When Co5Ni4 in I4/mmm is calculated with PET-OMat-S (machine-learned potential), the volume is 10.8 Å³/atom.

We ran HSE12s on AgCrP2S6 in P2/c (remark: not the ground state) and found that its magnetic moment is 0.30 μB/atom.

When carbon disulfide in Cmce ((001) biaxial strain, ε$_∥$ = -2.4%, ε$_⊥$ = 0) is calculated with HLE16, the calculated smallest direct gap is 3.718 eV.

We ran DFT (r2SCAN) on RbAlP in C2/m (-1.6% axial strain in the [010] direction) and found that its hole mass (harmonic mean over directions) is 0.500 m_e, its energy relative to the unstrained cell is 1.543 meV/atom and its uniaxial stress, positive in tension is -1.193 GPa.

We ran MACE-MPA-0 (machine-learned potential) on Li2MnCl4 in I-42m (+1.6% biaxial strain in the (001) plane) and found that its energy relative to the unstrained cell is 0.496 meV/atom and its mean in-plane stress, positive in tension is 0.186 GPa.

When CoCu4Al7 in Cmm2 (at 16 GPa) is calculated with DFT (r2SCAN), the lattice constant a is 4.508 Å, the lattice constant b is 8.092 Å, the lattice constant c is 8.167 Å, the density is 5.596 g/cm³, the mean distance to the nearest neighbour is 2.335 Å and the shortest distance from Cu to its first shell of neighbours is 2.254 Å.

When Bi$_2$Si$_3$Se$_9$ in P6$_3$/m is calculated with TASK, the hole mass (harmonic mean over directions) is 2.455 m_e.

When Sn$_2$Pb$_3$Si$_3$ in Amm2 is calculated with SevenNet-l3i5 (machine-learned potential), the volume is 32.5 Å³/atom.

We ran r2SCAN+rVV10 on HfNbSeTe$_3$ in Pm and found that its lattice constant a is 6.524 Å, its lattice constant b is 3.755 Å, its lattice constant c is 6.713 Å, its density is 7.403 g/cm³, its mean distance to the nearest neighbour is 2.727 Å and its β of the conventional cell is 90.43 °.

When InAl$_3$BSb$_5$ in R3m is calculated with DFT (r2SCAN), the reflectance at 589 nm is 37.33 %, the refractive index at 589 nm is 4.057, the extinction coefficient at 589 nm is 0.566, the refractive index at 193 nm is 0.846 and the extinction coefficient at 193 nm is 2.339.

When Mg$_4$IrPtAl$_2$ in P$\bar{6}$m2 ((0001) biaxial strain, ε$_∥$ = +2%, ε$_⊥$ = 0) is calculated with HSEsol, the density of states within about 0.2 eV of the Fermi level is 0.363 states/eV per atom.

When TiIrCu$_4$ in F$\bar{4}$3m (under biaxial strain of +1.2% in the (001) plane) is calculated with DFT (r2SCAN), the density is 10.85 g/cm³, the mean distance to the nearest neighbour is 2.493 Å, the shortest distance from Cu to its first shell of neighbours is 2.362 Å, the longest distance from Cu to its first shell of neighbours is 2.394 Å and the strain normal to the (001) plane is -1.026 %.

We ran hybrid DFT (HSE06) on YAl$_{12}$ in Fm$\bar{3}$m (remark: doubtful: it includes the strain energy of another functional's geometry) and found that its formation energy is 0.30 eV/atom.

When Sr$_2$CoN$_2$O$_8$ in C2/m (P = 2 GPa) is calculated with LDA+U, the magnetic moment is 0.23 μB/atom.

We ran DFT (PBEsol) on In5As2Sb3 in R3m and found that its density of states within about 0.2 eV of the Fermi level is 0.047 states/eV per atom.

When Hg$_7$S$_2$Te$_5$ in R3m (P = 0.5 GPa) is calculated with BEEF-vdW, the calculated band gap is 0.00 eV.

When orthorhombic perovskite magnesium metagermanate is calculated with LAK, the onset of strong absorption (10 per μm) is 5.146 eV, the reflectance at 589 nm is 9.240 %, the refractive index at 589 nm is 1.873, the extinction coefficient at 589 nm is 0.000, the refractive index at 193 nm is 2.114 and the extinction coefficient at 193 nm is 0.307. In the lab, MgGeO3 (phase not stated) shows a refractive index of 1.741 (at 589 nm, least principal value).

When Ba2PdAu3Ga4 in P-4m2 is calculated with MS1, the density of states within about 0.2 eV of the Fermi level is 0.488 states/eV per atom.

We ran hybrid DFT (HSE06) on titanium monosilicide in Cmmm and found that its formation energy is -0.57 eV/atom. In the lab, TiSi (Pnma) shows a formation enthalpy of -164.6 kJ/mol (298 K).

We ran r2SCAN+D3(BJ) on NbNO$_2$F$_6$ in C2/m (remark: doubtful) and found that its volume is 13.2 Å³/atom.

When K$_2$MgCoH$_6$ in P$\bar{3}$m1 (P = 10 GPa) is calculated with GAM, the volume is 10.9 Å³/atom.

We ran SOGGA11 on Fe$_{13}$Co$_2$ in C2/m and found that its density of states within about 0.4 eV of the Fermi level is 0.963 states/eV per atom, its spin polarisation near the Fermi level is 17.97 % and its largest spin moment on one atom is 2.463 μB.

We ran rVV10 on monoclinic indium monoselenide and found that its volume is 28.0 Å³/atom.

We ran MACE-MPA-0 (machine-learned potential) on ScCd2TaO6 in P4/mmm and found that its volume is 13.2 Å³/atom.

When Fe2Ru9Cu in P4/mmm is calculated with PET-OMat-S (machine-learned potential), the shear modulus (Hill average) is 137.3 GPa, the Young's modulus (Hill average) is 345.2 GPa, the elastic constant C11 is 361.9 GPa, the elastic constant C12 is 171.5 GPa, the elastic constant C13 is 173.5 GPa and the elastic constant C33 is 370.9 GPa.

We ran rev-vdW-DF2+U on Hg3Bi2S2Cl8 in C2/m and found that its electron effective mass is 1.54 m_e.

We ran hybrid DFT (HSE06) on Al8N2P4SbAs in Fmm2 and found that its calculated smallest direct gap is 0.941 eV.

When AuNiP in P4/nmm is calculated with TM, the formation energy is -0.08 eV/atom.

We ran hybrid DFT (HSE06) on antipolar orthorhombic hafnia (applied [001]–[010] shear of +3%) and found that its calculated band gap is 6.00 eV. In experiments on unstrained HfO2 (phase not stated), the band gap is 5.5 eV.

When diantimony tetroxide in I4$_1$/amd (same cell size and shape as BiO$_2$) is calculated with DFT (LDA), the density of states within about 0.2 eV of the Fermi level is 0.207 states/eV per atom.

We ran DFT (PBEsol) on Mg$_3$Sc$_2$O$_6$ in R3m and found that its electron effective mass is 0.79 m_e.

We ran rVV10 on TiNb$_3$S$_4$Se$_4$ in P3m1 and found that its density of states within about 0.4 eV of the Fermi level is 0.580 states/eV per atom, its spin polarisation near the Fermi level is -5.79 % and its largest spin moment on one atom is 0.320 μB.